Calculated properties

compound & case & functional & remark & E$_{seg}$ relative to a substitutional site in bulk NiSi (negative if bound) [eV] \\
\hline
Zn substituting for Si at the (011) twin boundary in MnP-type NiSi & substituting for Si 2.0 Å from the boundary plane, one solute atom per 0.66 nm² & r²SCAN & not checked against measurements & 0.11 \\